According to r²SCAN on r²SCAN+rVV10 geometries, a surface Hf atom (bonded to 6 O, and to O of the adsorbate; 1.8 Å below the adsorbate-free surface's top heavy atom) beside intact adsorbed CF3COOH on hydroxylated monoclinic HfO2(-111), with 2.3 terminal OH and 2.3 bridging OH per nm² (coverage 0.76 per nm²) (remark: at best metastable, as a reacted form is lower; a bond of the surface opens) has a Hf Bader charge (ground state) of 2.65 e and a Hf Bader charge (core-hole state, incl. hole charge) of 2.79 e.